Q: What does SevenNet-l3i5 (machine-learned potential) give for ordered AlAs₀.₅Sb₀.₅ [R3m]?
A: The enthalpy of formation is -0.30 eV per atom.

Q: What does LDA give for EuCd₂As₂ [P-3m1]?
A: The calculated Eg is 0.00 eV.

Q: What does SevenNet-0 (machine-learned potential) give for PtAgCu₂ [P4/mmm] (remark: doubtful: it relaxed to a cell whose proportions differ from the given one's by over 8%)?
A: The cell volume per atom is 14.3 Å³/atom.

Task: estimate the r²SCAN result for InBNSb [R3m].
Answer: DOS near EF (about ±0.4 eV) 0.108 states/eV per atom

Task: estimate the PET-OMat-S (machine-learned potential) result for CaAlIn [Imma] (1 + 1 superlattice).
Answer: cell volume per atom 24.5 Å³/atom

Task: estimate the revPBE+D3(BJ) result for a nanosheet of ordered AlSe₀.₅S₀.₅ (two layers, turned 180°, Se over S) (remark: doubtful).
Answer: electron affinity (EA) 4.05 eV

Task: estimate the PBE+D2 result for a sheet of MoSe2 (two layers, parallel, Se over Se).
Answer: ionisation energy 5.28 eV

Task: estimate the PBEsol result for Pt₃PdSi₂Ge₂ [Pm] (1 + 1 superlattice).
Answer: cell volume per atom 15.5 Å³/atom